compound; symmetry; system; theory; remark; additional thermal resistivity at 300 K [m K/kW]
beta-Si3N4; P63/m; Ge on Si's site, neutral, 1e20 defects/cm³, averaged over directions; r²SCAN + T-matrix and Boltzmann transport; "this method missed its lab check; this method makes the pure crystal's conductivity far too high"; 4.4